Computed values

| Compound | Symmetry | System | Theory | Remark | Result | lab value |
|---|---|---|---|---|---|---|
| Sn3SiGe4 | P3m1 | -1.5% biaxial strain in the (11-20) plane | GFN1-xTB (tight binding) | without LO-TO splitting | ω_max(Γ) 299 cm^-1 | - |
| AuCuSn2 | P-3m1 | +3% uniaxial strain along [1-100] | DFT-PBE | - | electronic DOS in a window of about ±0.2 eV centered on the Fermi energy 0.322 states/eV per atom | - |
| hcp Cu | - | -1% (0001) biaxial strain | GFN1-xTB (tight binding) | - | E_strained − E_unstrained 0.893 meV per atom; ⟨σ∥⟩ (tension positive) -1.201 GPa | - |
| W2MoN3 | P3m1 | -1% biaxial strain in the (0001) plane | DFT-PBE | - | electronic DOS in a window of about ±0.4 eV centered on the Fermi energy 0.680 states/eV per atom; ⟨σ∥⟩ (tension positive) -4.306 GPa | - |
| ordered Sc0.25Ga0.5Al0.25N | No. 111 | -0.5% (001) biaxial strain | DFT-PBEsol | - | volume 11.8 Å³ per atom | - |
| cubic ZnS | - | +1.2% (001) biaxial strain | DFT (LDA) | - | hole eff. mass (directional harmonic avg.) 0.344 mₑ; E_strained − E_unstrained 1.670 meV per atom; ⟨σ∥⟩ (tension positive) 1.156 GPa | unstrained ZnS (zincblende, F-43m): hole mass 0.59 m_e (300 K) |
| Sn3PO4F3 | R3 | - | DFT-PBE | - | electron effective mass 0.87 mₑ | - |
| ordered Sc0.5Ga0.25Al0.25N | No. 44 | +1.5% uniaxial strain parallel to [010] | DFT-PBEsol | - | theoretical band gap Eg 0.65 eV | - |
| Ge5C | No. 189 | - | DFT-PBE | - | electronic DOS in a window of about ±0.4 eV centered on the Fermi energy 0.074 states/eV per atom | - |
| MgZnO2 | P3m1 | - | rigid-ion Morse (force field) | - | volume 11.8 Å³ per atom | - |
| ordered InP0.5As0.25Sb0.25 | No. 115 | -1.5% (001) biaxial strain | DFT-PBEsol | - | min. optical phonon freq. at Γ (imag. as negative) 39.31 cm^-1 | - |
| In2CO | No. 156 | - | DFT-PBE | - | min. optical phonon freq. at Γ (imag. as negative) 75.73 cm^-1 | - |
| SrAl2ZrO6 | No. 121 | - | DFT (LDA) | - | hole eff. mass (directional harmonic avg.) 0.981 mₑ | - |
| rock-salt LaAs | - | ε_biax = +4.5% in the (001) plane, all other strains zero | DFT-PBE | - | average nearest-neighbor distance 3.098 Å; minimum first-shell distance around As 3.098 Å; maximum first-shell bond length around arsenic 3.237 Å | - |
| ordered Al2.5In1.5PSb2Bi | No. 8 | - | PET-OMat-S (machine-learned potential) | without LO-TO splitting | ω_max(Γ) 334 cm^-1 | - |
| TaW2MoSe8 | No. 25 | - | GFN1-xTB (tight binding) | - | volume 18.8 Å³ per atom | - |